[r²SCAN+rVV10] cubic LaPb3(100)/rhombohedral Al2O3(01-12) junction (remark: this method failed a lab check: work of separation): ideal work of separation = 1.37 J m-2
[r²SCAN+rVV10] Pt(111)/ZnTiO3(0001) interface (remark: this method failed a lab check: a work of adhesion's change between two substrates): ideal work of separation = 1.12 J m-2, Wad (capped at 2γ_metal) = 1.12 J m-2, contact angle (CA) = 118 deg
[r²SCAN+rVV10] cubic RbBr(110)/orthorhombic DyCl3(010) junction: ideal work of separation = 0.17 J m-2, d_min (film–substrate) = 3.39 Å, interface dipole barrier = -0.04 eV
[r²SCAN+rVV10] tetragonal MnF2(100)/hexagonal AlN(10-10) junction: ideal work of separation = 1.74 J m-2, d_min (film–substrate) = 1.76 Å, interface dipole barrier = 0.48 eV
[r²SCAN+rVV10] C2/m Ga2O3(100) on Fd-3m ZnRh2O4(100): ideal work of separation = 1.38 J m-2, d_min (film–substrate) = 1.95 Å, interface dipole barrier = 0.21 eV
[r²SCAN+rVV10] F-43m CdTe(110) on P-4m2 HgCdTe2(100) [zincblende (110)], fit 4: work of separation W_sep = 0.18 J m-2, closest approach of atoms across the junction = 2.65 Å, interface dipole potential step = -0.05 eV
[r²SCAN+rVV10] monoclinic NdS2(100)/cubic KH(100) junction: ideal work of separation = 0.46 J m-2, d_min (film–substrate) = 3.00 Å, interface dipole barrier = 2.16 eV
[r²SCAN+rVV10] orthorhombic CaAg(001)/rhombohedral As(0001) junction: ideal work of separation = 1.26 J m-2, d_min (film–substrate) = 2.71 Å, Φ(CaAg) − Φ(As) = -1.22 eV